Calculated properties

Task: estimate the RPBE-D3//r2SCAN+rVV10 result for Zr(NEtMe)4 adsorbed on Ge(100)-(2×1), with one OH and one H on each dimer, and every OH on the same side of the row (coverage 0.39 per nm², reacted: ZrC12H33N4 (with H from the surface, on O)) (remark: not checked against measurements; other products may be lower).
Answer: reactive adsorption energy relative to the gas-phase molecule (negative = exothermic) -2.36 eV

Q: What does r2SCAN+rVV10 give for ClF3 on GaN(0001) with 75% of top Ga sites capped by NH2 and 25% by NH3 (coverage 0.95 per nm², reacted: split into F2Cl (unbound) and F (on N), 1 Cl-F bond opened) (remark: not checked against measurements; the slab has an unscreened polarization field; other products may be lower)?
A: The reactive adsorption energy relative to the gas-phase molecule (negative = exothermic) is -2.27 eV.